Calculated properties

Within HSE06, PtCuZn [I4mm] is found to have a density of states within about 0.2 eV of the Fermi level of 0.193 states/eV per atom and a mean Fermi velocity of 11.47 10⁵ m/s.
Within HSEsol, NbAlCo$_4$ [F-43m] is found to have a density of states within about 0.2 eV of the Fermi level of 0.546 states/eV per atom.
MgPt$_5$As [P4/mmm] was studied in PBEsol+SOC, where its density of states within about 0.2 eV of the Fermi level equals 0.462 states/eV per atom.
CoAuCu [P3m1] (+3% (11-20) biaxial strain) was studied in r²SCAN, where its density of states within about 0.2 eV of the Fermi level equals 0.664 states/eV per atom, its mean Fermi velocity equals 4.434 10⁵ m/s, its spin polarisation near the Fermi level equals -59.27 %, its largest spin moment on one atom equals 2.083 μB, its energy relative to the unstrained cell equals 17.62 meV/atom and its mean in-plane stress, positive in tension equals 6.672 GPa.
Ti3Ir2CoAl3 [P-62m] was studied in r²SCAN+SOC, where its density of states within about 0.2 eV of the Fermi level equals 0.393 states/eV per atom, its largest spin moment on one atom equals 0.688 μB and its largest orbital moment on one atom, in size equals 0.015 μB.
Nb2Si [P63/mmc] (on the lattice of Hf2Si) was studied in rSCAN, where its density of states within about 0.2 eV of the Fermi level equals 0.881 states/eV per atom.
Within SCAN, Hf$_3$CO$_2$ [Immm] (+2% (001) biaxial strain) is found to have a density of states within about 0.2 eV of the Fermi level of 0.318 states/eV per atom.
TaAlPt$_4$ [F-43m] was studied in LDA, where its density of states within about 0.2 eV of the Fermi level equals 0.590 states/eV per atom.
BaIrH$_6$ [R-3m] was studied in r²SCAN, where its density of states within about 0.2 eV of the Fermi level equals 0.531 states/eV per atom, its spin polarisation near the Fermi level equals -96.47 % and its largest spin moment on one atom equals 0.501 μB.
Sr$_2$PdPtPb$_6$ [Amm2] was studied in r²SCAN, where its density of states within about 0.2 eV of the Fermi level equals 0.387 states/eV per atom.
Within LAK, CaAl$_3$Zn [I4mm] is found to have a density of states within about 0.2 eV of the Fermi level of 0.190 states/eV per atom.
Ta$_2$PtAl$_3$ [R-3m] (in the unit cell of Ta$_2$CoAl$_3$) was studied in rVV10, where its density of states within about 0.2 eV of the Fermi level equals 0.418 states/eV per atom.